Computed values

According to PET-MAD-S 1.6+D3(BJ) (machine-learned potential), a sheet of Bi3SbS3Te3 in Pm (1 layer) has an enthalpy of formation of -0.30 eV per atom.

According to PET-OMat-S (machine-learned potential), In replacing Si in LaAu2Si2 in I4/mmm, tetragonal (1-in-10 doping, with -1% equibiaxial strain parallel to (001)) has a substitution energy E_sub of 0.79 eV.

At the DFT (PBEsol) level, InAl2P2As in P3m1, trigonal shows a bulk elastic modulus of 75 GPa.

According to r2SCAN meta-GGA, a (010)-oriented CoNiSi2 surface in Pmc21, orthorhombic (5.8 Å thick film) has an E_vac − E_F of 4.29 eV.

According to DFT (PBEsol), a (11-20)-oriented NbVN2 surface in P3m1, trigonal (4.6 Å thick film) has a mean NN distance of 1.881 Å, a separation of the film's two opposite outermost atomic planes of 3.285 Å and a shortest interatomic contact of 1.828 Å.

At the DFT (PBE) level, a (101)-oriented tetragonal WSi2 surface (8.9 Å thick film) shows a D(E) averaged from about 0.2 eV below to about 0.2 eV above E_F of 0.432 states/eV per atom.

At the MACE-MPA-0 (machine-learned potential) level, W2Ta2S3Te4Se in P3m1, trigonal (remark: doubtful: it includes the strain energy of another functional's geometry) shows an enthalpy of formation of -0.47 eV per atom.

At the DFT (PBE) level, a (010)-oriented In2GaSb2As surface in Cm, monoclinic (6.7 Å thick film) shows an ionization potential of 4.73 eV.

According to HSE06@PBE, Pt substituting for Na in thenardite (Na2SO4) in Fddd (1 in 8) has a computed maximum gap around the Fermi energy of 2.882 eV, a computed highest occupied to lowest unoccupied eigenvalue gap of 2.882 eV, a total magnetic moment per cell of 1 μ_B and a highest spin magnetic moment among all atomic sites of 0.748 μ_B.

According to r2SCAN meta-GGA, Ga2AlSb3 in C2221, orthorhombic has a unit cell dimension a of 6.148 Å, a lattice parameter b of 18.45 Å and a unit-cell parameter c of 6.149 Å.

According to DFT-LDA, a (100)-oriented PtPdF8 surface in C2, monoclinic (6.7 Å thick film) has an ionization potential of 8.90 eV.

At the PBE0@PBE level, a free-standing 2D crystal of SnO in Pmn21, orthorhombic (1L) shows an ionization potential of 6.37 eV. When SnO (P4/nmm) is measured, the ionisation energy is 4.65 eV (film, p-type, measured in air, photoelectron spectroscopy in air).

According to PET-OMat-S (machine-learned potential), HgZnS2 in P3m1 has a cell volume per atom of 23.4 Å³ per atom.

At the DFT (PBE) level, a (100)-oriented Hf4CN surface in Cmmm, orthorhombic (15.2 Å thick film) shows a surface energy per unit area of 2.35 J/m^2.

At the DFT (PBEsol) level, ScInGeSiO7 in P1 shows a m_h* (harmonic average over directions) of 2.012 mₑ and an energy of mixing ΔE_mix (reference states: In2GeSiO7 and Sc2GeSiO7, both in space group Cm) of 2.442 meV/atom.

At the RPBE level, a (110) slab of tetrataenite (NiFe) (8.8 Å thick film) shows a computed band gap of 0.00 eV.

At the r2SCAN+rVV10 level, a (010)-oriented TiAlAs surface in Fdd2, orthorhombic (11.1 Å thick film) shows a D(E) averaged from about 0.2 eV below to about 0.2 eV above E_F of 0.620 states/eV per atom.

At the HSE06 hybrid DFT level, a (11-20)-oriented In3P2As surface in P3m1, trigonal (6.3 Å thick film) shows a computed smallest valence-to-conduction band gap at the same k-point of 1.425 eV.

According to DFT (PBE), a (11-20)-oriented InGaAlAs3 surface in P3m1, trigonal (6.2 Å thick film) has a surface energy per unit area of 0.57 J/m^2.

At the DFT (PBE) level, a sheet of Al3GaSe2S2 shows a computed band gap of 1.99 eV.

According to DFT (PBEsol), Al substituting for Ga in chalcopyrite LiGaTe2 in I-42d (1 in 10) has a substitution energy E_sub of -0.30 eV.

At the DFT (PBEsol) level, SrCaOsH6 in F-43m, cubic shows an electron effective mass m* of 0.70 mₑ.

According to PBE0@PBE, a (11-20)-oriented Ga3AlAs4 surface in P3m1, trigonal (10.1 Å thick film) has an electron affinity of 3.37 eV.

At the MACE-MPA-0 (machine-learned potential) level, InGaAl2P3N in Pm shows an enthalpy of formation of -0.43 eV per atom.